Computed values

## NiMnO3 (R3c, rhombohedral)
HSE06 results
volume per atom: 9.3 Å³/atom

## IrAsSe (P2_13, cubic)
r2SCAN results
volume per atom: 17.8 Å³/atom